Calculated properties

- BaSnO2 (space group P2_1/c, #14): HSE06 calculated E_gap 2.25 eV
- rutile SnO2: HSE06 calculated E_gap 2.92 eV; vs lab value: band gap 3.5 eV (rutile)
- Na3AgS2 (space group R-3c, #167): HSE06 calculated E_gap 3.16 eV
- beta-GaS (space group P63/mmc): HSE06 calculated E_gap 2.31 eV; vs lab value: band gap 2.4 eV (approximate)
- SrNi4O8 (space group R-3m, #166): r2SCAN+U calculated E_gap 0.52 eV
- Sm5Ru2 (space group C2/c): r²SCAN (remark: 4f levels left out) calculated E_gap 0.00 eV
- V2O5 (space group Pnma, #62): HSE06 calculated E_gap 3.56 eV; vs lab value: V2O5 (Pmmn): band gap 2.23 eV
- CsCuAu2S2 (space group C2/m, #12): HSE06 calculated E_gap 2.41 eV
- Ba2(CN2)Br2 (space group C2/m): HSE06 calculated E_gap 5.07 eV
- MgFeCr4O8 (space group F-43m, #216): HSE06 calculated E_gap 2.72 eV
- Sn5S6 (space group C2/m): HSE06 calculated E_gap 0.00 eV
- MgSnAsP (space group Cc, #9): r2SCANh calculated E_gap 1.84 eV